DFT results

PET-MAD-S 1.6 (machine-learned potential) predicts that Ga2NAs (P3m1, no. 156) has a mean atomic volume of 16.6 Å³ per atom.